clean Si(111)-2×2 with adatoms, gain peak (mostly the scissor of BH2 bonded to Si) in the infrared difference spectrum (after less before, reacting groups only, field normal to the surface, 20 cm-1 line width) of the step BH3(g) → BH2* + H* (at an adatom and the nearest rest atom (bare Si and bare Si)), in-plane cell area of 1.5 nm² by r²SCAN+rVV10 (remark: the product may have lower forms) => ω_harm 1126 1/cm
low quartz (silicon(IV) oxide), point defect B(i), charge +3, C2 symmetry, local vibrational mode: the 3rd highest of 4, in a phonon gap by RPBE at r²SCAN's lattice (remark: its lab check passed, but had no case like this) => harmonic vibrational wavenumber 888 1/cm